Computed values

r²SCAN shifted to the HSE06 gap predicts that Sr2MoO5 in P1 has a principal refractive index at 589 nm (28° from b) of 1.95, a refractive index at 589 nm in a direction 28° from the a axis of 1.97 and an index of refraction at 589 nm almost perpendicular to the ab-plane of 2.00.
r2SCAN predicts that TiAgAuZn intermetallic in F-43m has a R at λ = 450 nm of 47 %, a R at λ = 550 nm of 39 %, a R at λ = 633 nm of 43 % and a R at λ = 650 nm of 46 %.
HSE06 predicts that Na3RhH4 in Cmcm has a computed minimum direct band gap of 1.55 eV and a computed Eg^SOC of 1.47 eV.
r²SCAN+rVV10 shifted to the HSE06 gap gives HgPSeS2 in P-1 a n(0) of 2.61, an ε∞ of 6.83, a refractive index n (λ = 589 nm) of 2.83, a static electronic birefringence of 0.445, a birefringence at 589 nm of 0.535 and an E_onset (direct absorption, α = 1/μm) of 2.72 eV.